Calculated properties

- reaction Ir(C2H4)2(acac)* → Ir(C2H4)2* + acac* on Ir(111) precovered with 11.2 Al per nm², 1.61 nm² cell, acac: acetylacetonate: harmonic transition-state theory on optB88-vdW//rev-vdW-DF2 (remark: the same calculation in rev-vdW-DF2 missed its lab check on clean surfaces' barriers; the surface itself rearranges; an adsorbed state may be short-lived; the search may have missed a lower arrangement of the layer; DFT didn't follow the whole path; may be too fast, as any rise to the separated fragments isn't counted) base-10 logarithm of the forward reaction rate constant in s⁻¹ at 200 °C 8.4, base-10 logarithm of the forward reaction rate constant in s⁻¹ at 300 °C 9.3, base-10 logarithm of the forward reaction rate constant in s⁻¹ at 400 °C 9.9
- H$_{2}$O$_{2}$* → 2 OH* on O-precovered Rh(111) (11.9 O/nm²), surface cell area 1.01 nm²: harmonic transition-state theory on rev-vdW-DF2 (remark: this method missed its lab check on clean surfaces' barriers) base-10 logarithm of the forward reaction rate constant in s⁻¹ at 200 °C 9.0, base-10 logarithm of the forward reaction rate constant in s⁻¹ at 300 °C 9.7, base-10 logarithm of the forward reaction rate constant in s⁻¹ at 400 °C 10.2, log10 k$_{b}$ (s⁻¹ per site, unit coverages) at 300 °C 0.5
- reaction AlH(acac)* → Al(acac)* + H* on Al-terminated NiAl(100), acac: acetylacetonate: harmonic transition-state theory on optB88-vdW//rev-vdW-DF2 (remark: the same calculation in rev-vdW-DF2 missed its lab check on barriers) base-10 logarithm of the forward reaction rate constant in s⁻¹ at 200 °C 7.6, base-10 logarithm of the forward reaction rate constant in s⁻¹ at 300 °C 8.6, base-10 logarithm of the forward reaction rate constant in s⁻¹ at 400 °C 9.4, log10 k$_{b}$ (s⁻¹ per site, unit coverages) at 300 °C 10.5
- the reaction MoOCl3* + Zn* → MoOCl2* + ZnCl* on Mo(110) precovered with 14.3 Zn per nm², 1.12 nm² cell: harmonic transition-state theory on RPBE//rev-vdW-DF2 (remark: a lower minimum lies just before the saddle; may be too fast, as any rise to the separated fragments isn't counted) log10 of the site-normalized forward rate constant in s⁻¹ at unit coverages, 200 °C 11.5, log10 of the site-normalized forward rate constant in s⁻¹ at unit coverages, 300 °C 11.7, log10 of the site-normalized forward rate constant in s⁻¹ at unit coverages, 400 °C 11.8
- reaction Al(C2H5)2(Cp)* → Al(C2H5)(Cp)* + C$_{2}$H$_{5}$* on Al/Ir-terminated IrAl(110): harmonic transition-state theory on r²SCAN+rVV10//rev-vdW-DF2 (remark: the same calculation in rev-vdW-DF2 missed its lab check on barriers; an adsorbate's ring lies on the surface, and has nearly left its metal) base-10 logarithm of the forward reaction rate constant in s⁻¹ at 200 °C 9.3, base-10 logarithm of the forward reaction rate constant in s⁻¹ at 300 °C 10.1, base-10 logarithm of the forward reaction rate constant in s⁻¹ at 400 °C 10.6, log10 k$_{b}$ (s⁻¹ per site, unit coverages) at 300 °C 6.4
- dissociation of adsorbed CH$_{3}$CH$_{2}$CH$_{2}$CH$_{3}$ into CH$_{3}$CH$_{2}$CH$_{2}$CH$_{2}$* and H* on Al-terminated Ni$_{2}$Al$_{3}$(10$\bar{1}$1): harmonic transition-state theory on rev-vdW-DF2 (remark: this method missed its lab check on barriers) base-10 logarithm of the forward reaction rate constant in s⁻¹ at 200 °C 1.1, base-10 logarithm of the forward reaction rate constant in s⁻¹ at 300 °C 3.0, base-10 logarithm of the forward reaction rate constant in s⁻¹ at 400 °C 4.3, log10 k$_{b}$ (s⁻¹ per site, unit coverages) at 300 °C -0.4, log10 of the fraction of gas-phase collisions with the surface that lead to reaction at 300 °C -9.0
- reaction Cu(Cp)* → Cu* + (Cp)* on Al/Cu-terminated η2-CuAl(001) (axes b < c < a): harmonic transition-state theory on optB88-vdW//rev-vdW-DF2 (remark: the same calculation in rev-vdW-DF2 missed its lab check on barriers) base-10 logarithm of the forward reaction rate constant in s⁻¹ at 200 °C 8.6, base-10 logarithm of the forward reaction rate constant in s⁻¹ at 300 °C 9.2, base-10 logarithm of the forward reaction rate constant in s⁻¹ at 400 °C 9.6, log10 k$_{b}$ (s⁻¹ per site, unit coverages) at 300 °C 9.0
- reaction Ru(tmm)(CO)3* → Ru(tmm)(CO)2* + CO* on Al-terminated RuAl(100) precovered with 5.0 C2H5 per nm², 1.61 nm² cell, tmm: trimethylenemethane: harmonic transition-state theory on RPBE//rev-vdW-DF2 (remark: DFT didn't follow the whole path; may be too fast, as any rise to the separated fragments isn't counted; the reactant is unbound in this method, so this means little) base-10 logarithm of the forward reaction rate constant in s⁻¹ at 200 °C -37.5, base-10 logarithm of the forward reaction rate constant in s⁻¹ at 300 °C -29.3, base-10 logarithm of the forward reaction rate constant in s⁻¹ at 400 °C -23.5
- SiH$_{2}$Cl$_{2}$* → SiHCl$_{2}$* + H* elementary reaction on Si-terminated IrSi ((011) facet, axes b < a < c) with an Si precoverage of 7.6 per nm², surface cell area 1.57 nm²: harmonic transition-state theory on rev-vdW-DF2 (remark: this method missed its lab check on clean surfaces' barriers) base-10 logarithm of the forward reaction rate constant in s⁻¹ at 200 °C 10.5, base-10 logarithm of the forward reaction rate constant in s⁻¹ at 300 °C 10.7, base-10 logarithm of the forward reaction rate constant in s⁻¹ at 400 °C 10.8, log10 of the fraction of gas-phase collisions with the surface that lead to reaction at 300 °C -1.6
- the reaction Ru(cymene)(tmm)* → Ru(tmm)* + cymene* on Ru(0001) precovered with 7.5 NH per nm², 1.59 nm² cell, cymene: p-cymene, tmm: trimethylenemethane: harmonic transition-state theory on r²SCAN+rVV10//rev-vdW-DF2 (remark: the same calculation in rev-vdW-DF2 missed its lab check on clean surfaces' barriers; the layer has a lower arrangement that the search missed; the path may rise further; only an estimate, as no saddle converged; may be too fast, as any rise to the separated fragments isn't counted) base-10 logarithm of the forward reaction rate constant in s⁻¹ at 200 °C 4.7, base-10 logarithm of the forward reaction rate constant in s⁻¹ at 300 °C 6.0, base-10 logarithm of the forward reaction rate constant in s⁻¹ at 400 °C 7.0, log10(s$_{r}$) at 300 °C, with s$_{r}$ the reactive sticking coefficient without blocking by the layer -2.3
- reaction Zr(CH3O)(MeCp)(CH3)* → Zr(CH3O)(MeCp)* + CH3* on Al-terminated D023-ZrAl3(110): harmonic transition-state theory on optB88-vdW//rev-vdW-DF2 (remark: the same calculation in rev-vdW-DF2 missed its lab check on barriers) base-10 logarithm of the forward reaction rate constant in s⁻¹ at 200 °C 10.4, base-10 logarithm of the forward reaction rate constant in s⁻¹ at 300 °C 10.9, base-10 logarithm of the forward reaction rate constant in s⁻¹ at 400 °C 11.3, log10 k$_{b}$ (s⁻¹ per site, unit coverages) at 300 °C 7.2
- the reaction HfH(NH2)* → HfH* + NH2* on Hf/N-terminated HfN(100): harmonic transition-state theory on r²SCAN+rVV10//rev-vdW-DF2 (remark: the same calculation in rev-vdW-DF2 missed its lab check on barriers) base-10 logarithm of the forward reaction rate constant in s⁻¹ at 200 °C -2.4, base-10 logarithm of the forward reaction rate constant in s⁻¹ at 300 °C 0.2, base-10 logarithm of the forward reaction rate constant in s⁻¹ at 400 °C 2.1, log10 k$_{b}$ (s⁻¹ per site, unit coverages) at 300 °C 11.4
- the reaction SiBr2I* → SiBr2* + I* on Mo/Si-terminated tetragonal MoSi2(110): harmonic transition-state theory on optB88-vdW//rev-vdW-DF2 (remark: the same calculation in rev-vdW-DF2 missed its lab check on barriers; further bonds break past the saddle) base-10 logarithm of the forward reaction rate constant in s⁻¹ at 200 °C 11.0, base-10 logarithm of the forward reaction rate constant in s⁻¹ at 300 °C 11.2, base-10 logarithm of the forward reaction rate constant in s⁻¹ at 400 °C 11.4, log10 k$_{b}$ (s⁻¹ per site, unit coverages) at 300 °C 8.1
- MoO$_{2}$Cl$_{2}$* → MoO$_{2}$Cl* + Cl* on I-precovered, Si-terminated Mo$_{3}$Si(110) (5.9 I/nm²), surface cell area 1.35 nm²: harmonic transition-state theory on r²SCAN+rVV10//rev-vdW-DF2 (remark: the same calculation in rev-vdW-DF2 missed its lab check on clean surfaces' barriers; the barrier may be far too high, as the path may not begin at the reactant's lowest pose; the layer rearranges into a higher form than its reference, and a lower one may exist; may be too fast, as any rise to the separated fragments isn't counted) base-10 logarithm of the forward reaction rate constant in s⁻¹ at 200 °C 1.1, base-10 logarithm of the forward reaction rate constant in s⁻¹ at 300 °C 3.0, base-10 logarithm of the forward reaction rate constant in s⁻¹ at 400 °C 4.4, log10(s$_{r}$) at 300 °C, with s$_{r}$ the reactive sticking coefficient without blocking by the layer -9.2
- reaction CuI* + Al* → AlI* + Cu* on Al/Cu-terminated θ-CuAl2(101): harmonic transition-state theory on optB88-vdW//rev-vdW-DF2 (remark: the same calculation in rev-vdW-DF2 missed its lab check on barriers) log10 of the site-normalized forward rate constant in s⁻¹ at unit coverages, 200 °C 9.4, log10 of the site-normalized forward rate constant in s⁻¹ at unit coverages, 300 °C 9.9, log10 of the site-normalized forward rate constant in s⁻¹ at unit coverages, 400 °C 10.3, log10 k$_{b}$ (s⁻¹ per site, unit coverages) at 300 °C 10.4
- reaction Ni(CH2CHCH2)(Cp)* → Ni(cyclo[CCHCHCHCH])(CH2CHCH2)* + H* on Ni/Si-terminated NiSi(111) precovered with 1.9 (Cp) per nm², surface cell area 1.54 nm²: harmonic transition-state theory on rev-vdW-DF2 (remark: this method missed its lab check on clean surfaces' barriers; may be too fast, as any rise to the separated fragments isn't counted) base-10 logarithm of the forward reaction rate constant in s⁻¹ at 200 °C 1.7, base-10 logarithm of the forward reaction rate constant in s⁻¹ at 300 °C 3.8, base-10 logarithm of the forward reaction rate constant in s⁻¹ at 400 °C 5.3, log10(s$_{r}$) at 300 °C, with s$_{r}$ the reactive sticking coefficient without blocking by the layer 0.0